Calculated properties

* hydroxylated monoclinic HfO2(-111) surface (2.3 terminal OH/nm², 2.3 bridging OH/nm²), surface Hf atom (bonded to 6 O and H; 1.6 Å below the adsorbate-free surface's top heavy atom; one of 2 alike) beside intact adsorbed Si2H6, adsorbed at an areal density of 0.76/nm²: r2SCAN on r2SCAN+rVV10 geometries Bader charge of Hf (ground state) 2.60 e, Bader charge of Hf (with the core hole, counting its charge) 2.69 e